First-principles data

1. CHCHCHCHCH(ads) → CHCHCH(ads) + C2H2(ads) on mixed-terminated (Al/Rh) RhAl(110): rev-vdW-DF2 r‡(C–C), breaking bond 1.92 Å, magnitude of the TS imaginary frequency with the slab atoms held fixed 394 cm-1, transition-state net Bader charge of the adsorbate -2.04 e, zero-point vibrational energy correction to the forward reaction barrier -0.08 eV
2. the reaction CH2C(O)CHC(C)O* → CH2C(O)CHCO* + C* on Ru(0001): rev-vdW-DF2 r‡(C–C), breaking bond 1.93 Å, magnitude of the TS imaginary frequency with the slab atoms held fixed 284 cm-1, transition-state net Bader charge of the adsorbate -1.26 e, zero-point vibrational energy correction to the forward reaction barrier -0.08 eV
3. transfer of one C atom from CCHCHCHC* to the Si/Ti-terminated C54-TiSi2(131) surface (axes a < b < c) to give CHCHCHC* and C*: rev-vdW-DF2 r‡(C–C), breaking bond 2.35 Å, magnitude of the TS imaginary frequency with the slab atoms held fixed 202 cm-1, transition-state net Bader charge of the adsorbate -4.17 e, zero-point vibrational energy correction to the forward reaction barrier -0.10 eV
4. CCCC* → CCC* + C* on Si-terminated CoSi2(111): rev-vdW-DF2 (remark: the saddle has no imaginary mode on a rigid slab; the surface itself rearranges) r‡(C–C), breaking bond 2.24 Å, transition-state net Bader charge of the adsorbate -4.53 e, zero-point vibrational energy correction to the forward reaction barrier -0.07 eV